Simulation summary

Compound; Functional; Remark; Result
single aluminum adatom on aluminum (111) with tungsten on a quarter of the top-layer lattice sites; r2SCAN+rVV10 in VASP; "not checked against measurements; the added element's arrangement is assumed"; minimum activation energy for surface diffusion by hopping 0.672 eV
isolated Co adatom on Mo(110) whose top layer contains Au at a fraction of 1/4; RPBE; "not checked against measurements; functionals disagree on its spin; the added element's arrangement is assumed"; "minimum activation energy for surface diffusion by hopping 0.947 eV; exchange diffusion barrier with a surface atom 0.549 eV"